Ni<sub>3</sub>Fe<sub>5</sub> (C222, No. 21), +2% biaxial strain in the (001) plane ({110} of the parent cubic lattice) | DFT (PBEsol) | DOS within ~0.4 eV of E<sub>F</sub>: 1.090 states/eV per atom | electron spin polarization in an energy window around E<sub>F</sub>: -38.63 % | maximum spin magnetic moment on a single atom: 2.587 μB
shandite-type In<sub>2</sub>Co<sub>3</sub>S<sub>2</sub>, H<sub>i</sub><sup>0</sup> center, 28 atoms per supercell | r2SCAN meta-GGA (remark: doubtful) | DOS within ~0.4 eV of E<sub>F</sub>: 0.520 states/eV per atom
ZrTiSi4 (Amm2) | r2SCAN+SOC | DOS within ~0.4 eV of E<sub>F</sub>: 0.252 states/eV per atom
NiPdPtFe<sub>3</sub> (Amm2, No. 38), Ru<sub>Fe</sub> center (next to 4 Fe, 2 Ni, 2 Pd and 4 Pt), substitution level 1/18 | r2SCAN meta-GGA | DOS within ~0.4 eV of E<sub>F</sub>: 0.572 states/eV per atom | electron spin polarization in an energy window around E<sub>F</sub>: -45.79 % | total magnetic moment per cell: 60.56 μB | maximum spin magnetic moment on a single atom: 3.158 μB
Mn<sub>2</sub>Na<sub>2</sub>CS (P4mm, No. 99), Mn<sub>i</sub><sup>0</sup> center, 24 atoms per supercell | DFT (PBEsol) (remark: doubtful) | DOS within ~0.4 eV of E<sub>F</sub>: 0.584 states/eV per atom | electron spin polarization in an energy window around E<sub>F</sub>: -14.73 % | total magnetic moment per cell: 7.02 μB | maximum spin magnetic moment on a single atom: 1.529 μB
L12 AgPt3 (Pm-3m) | r2SCAN meta-GGA | DOS within ~0.4 eV of E<sub>F</sub>: 0.849 states/eV per atom
Si<sub>5</sub>Ge<sub>2</sub>Sn<sub>3</sub> (Cm, No. 8), Sb<sub>Si</sub> center (site 5 of 5), 10% Sb doping | DFT (PBEsol) | DOS within ~0.4 eV of E<sub>F</sub>: 0.188 states/eV per atom
In<sub>5</sub>CuNi<sub>6</sub> (Pmm2, No. 25) | DFT-LDA | DOS within ~0.4 eV of E<sub>F</sub>: 0.517 states/eV per atom
Ti<sub>4</sub>CN<sub>3</sub> (R-3m, No. 166), C<sub>N</sub><sup>0</sup> center (site 2 of 2), 32 atoms per supercell | DFT (PBEsol) | DOS within ~0.4 eV of E<sub>F</sub>: 0.344 states/eV per atom
B2 CuSc (Pm-3m, No. 221) | r2SCAN meta-GGA | DOS within ~0.4 eV of E<sub>F</sub>: 0.698 states/eV per atom | isotropic shear modulus μ (Hill approximation): 43.30 GPa | Young's modulus (Voigt–Reuss–Hill average): 112.9 GPa | elastic stiffness c11: 141.4 GPa | elastic stiffness c12: 73.22 GPa | elastic stiffness c44: 50.83 GPa
TiZr<sub>3</sub>N<sub>4</sub> (P4/mmm, No. 123), V<sub>Ti</sub><sup>0</sup> center, 32-atom supercell at +0.75% (001) epitaxial strain | DFT (PBE) | DOS within ~0.4 eV of E<sub>F</sub>: 0.337 states/eV per atom
SnGe15 (Cm), B substituting for Ge (site 9 of 15), 1 in 30 | RPBE | DOS within ~0.4 eV of E<sub>F</sub>: 0.098 states/eV per atom